Computed values

## BOC(CH3)(CHC(CH3)(O)) adsorbed on Rh(211)
optB88-vdW//rev-vdW-DF2 results
remark: the same calculation in rev-vdW-DF2 missed its lab check
ΔE_form (ref. BH3(g), H2O(g), CH4(g), H2(g)): 1.08 eV

## amorphous In2O3 containing one interstitial O2 molecule, site adjoining a void, optimized at q = 0 to O2 of spin multiplicity 3, one O with no M–O bond, the other with a 2.62 Å bond to In, εF at the CBM, chemical potential set by O2 gas
r²SCAN results
remark: a learned potential made the glass; not checked against measurements, and a related check on crystals missed; without dispersion; one site in one model
formation energy of the defect in the 0 charge state: 0.89 eV
formation energy of the defect in the -2 charge state: 0.72 eV

## Mo(C2H5)/Mo(110)
RPBE//rev-vdW-DF2 results
remark: the same calculation in rev-vdW-DF2 missed its lab check
formation energy w.r.t. Mo(s) + CH4(g) + H2(g): 2.52 eV

## intact N2 molecule in the interstitial space of amorphous In–Ga–Zn oxide (In/Ga/Zn = 3/1/2), at a void-edge site hosting molecular N2 at q = 0, neither N coordinated to a metal, EF = EC, N2 gas reference
HSE06 (relaxed in HSE06) results
remark: a learned potential made the glass; not checked against measurements; without dispersion; one site in one model
formation energy of the defect in the 0 charge state: 0.19 eV